Compound  Space group  Case  Functional  Remark  Result
Cu1 La1 Mg1 P2  No. 156  (11-20)-plane biaxial strain: -1.6%  PBEsol+D3(BJ)  -  elastic strain energy 5.687 meV atom⁻¹; mean biaxial stress (tension positive) -2.983 GPa
B2 In1 P4 Sc1  No. 121  -  DFT (r2SCAN)  -  calculated minimum direct energy gap 0.228 eV
La1 Se2  No. 71  (010)-plane biaxial strain: +2.25%  hybrid DFT (HSE06)  -  calculated minimum direct energy gap 2.048 eV; elastic strain energy 7.410 meV atom⁻¹; mean biaxial stress (tension positive) 1.723 GPa
Cl6 Ni1 Sr1  No. 166  -  PET-MAD-S 1.6 (machine-learned potential)  without LO-TO splitting  ω_max(Γ) 349 cm-1
Se2 Ti1  No. 227  -  hybrid DFT (HSE06)  doubtful: it includes the strain energy of another functional's geometry  formation energy from the elements -1.26 eV per atom
Au1 Cu2 Pd1 Pt1  No. 8  -  DFT-PBEsol  -  bulk modulus B 197 GPa
B3 In1 N4  No. 8  (001)-plane biaxial strain: +1%  DD-RSH-CAM  -  calculated E_g 2.32 eV
Fe1 Ru1 Ta1 Zn1  No. 44  -  BLYP  -  average DOS within approximately ±0.4 eV of the Fermi level 0.894 states/eV per atom; spin polarization P close to the Fermi level -44.43 %; largest on-site spin moment 0.685 Bohr magnetons
Pd1 Si3 Sr1  No. 107  -  DFT (r2SCAN)  -  frequency of the lowest Γ-point optical mode (negative values denote imaginary frequencies) 128.3 cm-1
Cu2 La1 Lu1 O2 Se2  No. 99  -  SevenNet-0 (machine-learned potential)  -  G_Hill 21.29 GPa; Hill Young's modulus E_H 58.77 GPa; C11 148.4 GPa; C12 54.93 GPa; C13 57.31 GPa; C33 107.5 GPa
Bi1 Ta1 Zn1  No. 139  -  DFT (r2SCAN)  -  frequency of the lowest Γ-point optical mode (negative values denote imaginary frequencies) 70.54 cm-1
Na2TiO3  Imm2  -  mBJ  -  calculated E_g 4.62 eV